DFT results

gaseous CHClI2, name: chlorodiiodomethane by CCSD(T)//ωB97X-D3(BJ) (remark: not checked against measurements; not a one-electron transition, so may not be a spectrum's first strong band) => anion vertical detachment energy (the anion is in loosely held pieces) 3.38 eV